DFT results

An O atom (bonded to 3 In and 1 Ga; 2.80 Å from the defect) at an O vacancy holding one H (charge -1; as H on metal; the missing O was bonded to 3 In and 1 Ga; nearest metals Ga at 1.5 Å, In at 2.4 Å, In at 2.4 Å, In at 2.5 Å and Ga at 3.6 Å) in amorphous In-Ga mixed oxide with a molar In-to-Ga ratio of 1:1 was studied in r2SCAN (remark: not checked against measurements; a learned potential made the glass; it may ionize in a larger cell; metals trap two of the electrons, and in HSE06 such forms are almost never as stable as charge +1; without the cell's charged background, about 0.2 eV higher per unit of positive charge; with the core hole its sign may differ), where its initial-state contribution to the O 1s binding energy shift from the average over O atoms in the defect-free film equals 0.04 eV and its O 1s binding energy shift in the initial-state approximation, relative to the same atom without the defect equals -0.01 eV. An O atom (bonded to 2 In and 2 Zn; 2.83 Å from the defect) at an O vacancy (charge 0; the missing O was bonded to 2 In and 2 Zn; nearest metals In at 1.5 Å, In at 2.0 Å, Zn at 2.5 Å, Zn at 2.9 Å and Zn at 3.0 Å) in amorphous In-Zn mixed oxide with a molar In-to-Zn ratio of 1:3 was studied in r2SCAN (remark: not checked against measurements; a learned potential made the glass; includes a lasting rearrangement of the glass; with the core hole its sign may differ), where its initial-state contribution to the O 1s binding energy shift from the average over O atoms in the defect-free film equals 0.41 eV and its O 1s binding energy shift in the initial-state approximation, relative to the same atom without the defect equals 0.15 eV.